{"compound": "fluorinated (-111) surface of monoclinic HfO2 with 18.3 fluorine atoms per square nanometer", "system": "one impact of a neutral 25 eV Br atom, incident along the normal, on a line that passes 1.14 Å from F 1.0 Å above the top and 1.30 Å from Hf 0.5 Å below the top, slab at 0 K, at the moment of the greatest force on the projectile", "method": "r²SCAN+rVV10 on r²SCAN geometries", "remark": "not checked against measurements; one trajectory, not a mean", "E_pot relative to the resting slab plus the isolated projectile [eV]": 11.17}